Compound; Symmetry; System; Theory; Density of electronic states g(E) within roughly 0.2 eV on either side of the Fermi level [states/eV per atom]
LaZn2In; Pmma; (001) surface, 15.3 Å film; r²SCAN+SOC; 0.469